Calculated properties

r²SCAN predicts that InMg2Si (P21/m, monoclinic) has an In–Si nearest-neighbor distance of 2.78 Å and a Mg–Si nearest-neighbor distance of 2.78 Å.

r²SCAN gives Ba2CaAl2Ge2 (Immm) a modulus of rigidity of 22.2 GPa, a Young modulus of 55.3 GPa, a Poisson's ratio ν of 0.24, a density ρ of 4.11 g cm⁻³, a bulk modulus (K) of 35.2 GPa and a universal anisotropy factor AU of 0.78.

r²SCAN predicts that V6GeAs (Pm-3, cubic) has a formation energy from the elements of -0.46 eV atom⁻¹.

r²SCAN predicts that Nb4Ta3 (I4/mmm, tetragonal) has an electronic density of states at the Fermi level N(EF) of 1.30 per eV per atom.